compound & symmetry & theory & gap slope with pressure [meV/GPa] & calculated gap slope with log volume [eV] & calculated least direct gap slope with log volume [eV] & hydrostatic bulk modulus [GPa] \\
\hline
InPSe3S & P1 & r2SCAN+rVV10 & -82.9 & 1.97 & 0.45 & 23.8 \\
LaTeCl & Pnma & r2SCAN+rVV10 & -35.6 & 2.20 & 2.20 & 61.9 \\
(NH4)2NaInF6 & Fm-3m & r2SCAN & 90.1 & -4.57 & -4.80 & 50.8 \\
hexagonal antiperovskite Ba3SbN & - & r2SCAN+rVV10 & -63.7 & 1.99 & 1.99 & 31.2 \\
GeO2N & Pm & r2SCAN+rVV10 & 98.8 & -1.47 & -1.48 & 14.9 \\
Ba3B2S6 & C2/c & r2SCAN+rVV10 & -26.7 & 0.98 & 0.96 & 36.6 \\
Cs2Zr(IO3)6 & R-3 & r2SCAN & -80.8 & 1.96 & 1.16 & 24.2 \\
InS & Pnnm & r2SCAN & -291 & 5.72 & 0.90 & 19.6 \\